Within PBEsol, a Pt dopant on a Ni site (PtNi) in Ni-Ru-Al compound NiRu3Al4 (space group Im-3m) (site fraction 1/4) is found to have a substitution energy of -1.0 eV.
Within LDA, Cd substituting for Ga (next to 1 Ga and 3 Se) in Ga2TeSe (space group R3m) (1 in 14) (remark: doubtful: it includes the strain energy of another functional's geometry) is found to have a substitution energy of 0.4 eV.
A Mo dopant on a Cr site (MoCr) (next to 4 Cr and 4 Si) in Cr3Si (chromium silicide) (space group Fm-3m) (site fraction 1/24) was studied in PBEsol, where its substitution energy equals 0.5 eV.
A Sn dopant on an In site (SnIn) (site 1 of 2) in InSc2N3 (indium scandium nitride) (space group Amm2) (site fraction 1/4) was studied in WC (remark: doubtful: it includes the strain energy of another functional's geometry), where its substitution energy equals 0.9 eV.
An As dopant on a Te site (AsTe) in ordered Zn0.5Hg0.5S0.5Te0.5 (space group Pmm2) (site fraction 1/8) was studied in PBEsol, where its substitution energy equals 0.8 eV.
Within r2SCAN+rVV10, Cl substituting for O in scheelite-type PbWO4 (space group I41/a) (1 in 16) (remark: doubtful: it includes the strain energy of another functional's geometry) is found to have a substitution energy of 3.0 eV.
Within LDA, an Al dopant on a Si site (AlSi) (site 2 of 5) in SiC (space group P3m1) (site fraction 1/20) (remark: doubtful: it includes the strain energy of another functional's geometry) is found to have a substitution energy of 1.8 eV.
A Sn dopant on a Bi site (SnBi) in Na3BiO4 (sodium bismuth oxide) (space group P2/c) (site fraction 1/4) was studied in PBEsol, where its substitution energy equals -0.6 eV.
A S dopant on a Se site (SSe) (site 2 of 4) in ordered Hf0.75Zr0.25Se2 (space group P2/m) (site fraction 1/16) was studied in r2SCAN+rVV10 (remark: doubtful: it includes the strain energy of another functional's geometry), where its substitution energy equals -0.5 eV.
A Ge dopant on a Si site (GeSi) in alpha-cristobalite SiO2 (space group P4_12_12) (site fraction 1/8) was studied in MACE-MPA-0 (machine-learned potential), where its substitution energy equals 3.7 eV.
Within TPSS, a C dopant on a N site (CN) in cubic spinel Ge3N4 (site fraction 1/16) (remark: doubtful: it includes the strain energy of another functional's geometry) is found to have a substitution energy of 2.9 eV.
Within PBEsol, an As dopant on a Te site (AsTe) in PbSnSTe (space group R3m) (site fraction 1/7) (remark: doubtful) is found to have a substitution energy of 0.7 eV.
A Sr dopant on a Sc site (SrSc) in Y-Sc-Cu compound Y3ScCu4 (space group Im-3m) (site fraction 1/4) was studied in revPBE (remark: doubtful: it includes the strain energy of another functional's geometry), where its substitution energy equals 0.5 eV.
Within PBE, an As dopant on a Ge site (AsGe) (site 5 of 5) in ordered Ge0.625Si0.375 (space group P3m1) (site fraction 1/20) is found to have a substitution energy of 0.4 eV.
A Mg dopant on an In site (MgIn) (next to 1 As and 3 Sb) in In2AlAsSb2 (space group P3m1) (ε_biaxial = +2%, strain plane (0001) in the ordered-cell basis, doping level 1/8) was studied in LDA, where its substitution energy equals 0.2 eV.
F substituting for N in Ti2NBr (space group P-6m2) (under -1% of biaxial strain in the (0001) plane (on the ordered crystal's own axes), 1 in 9) was studied in PBEsol, where its substitution energy equals 0.0 eV.
Within PBEsol, an Au dopant on a Ru site (AuRu) in Ru-Al compound RuAl2 (space group I4/mmm) (site fraction 1/9) (remark: doubtful: it includes the strain energy of another functional's geometry) is found to have a substitution energy of 1.8 eV.
Within AM05, a Si dopant on an As site (SiAs) in Tl3AsO4 (space group P6_3) (site fraction 1/4) (remark: doubtful: it includes the strain energy of another functional's geometry) is found to have a substitution energy of -2.7 eV.
Within PBEsol, a Si dopant on a Ga site (SiGa) (site 2 of 2) in ordered In0.5Ga0.5As0.75Sb0.25 (space group R3m) (site fraction 1/8) (remark: doubtful) is found to have a substitution energy of 1.2 eV.
In substituting for Ge in Ge3Si3N8 (space group P-6) (1 in 6) was studied in SevenNet-0 (machine-learned potential), where its substitution energy equals 2.7 eV.
Within r²SCAN, a Ga dopant on an Al site (GaAl) (site 2 of 4) in Ag-Al compound AgAl (space group Pm) (site fraction 1/16) is found to have a substitution energy of 0.2 eV.
As substituting for S in NbWSSe3 (space group P3m1) (1 in 4) was studied in PBE+D3(BJ), where its substitution energy equals 1.9 eV.
Si substituting for Ga in GaAl3PAs3 (space group R3m) (1 in 4) was studied in PBE, where its substitution energy equals 1.4 eV.
Within r2SCAN+D3(BJ), Nb substituting for Ti in TiMoS3Se (space group P3m1) (1 in 4) is found to have a substitution energy of 0.8 eV.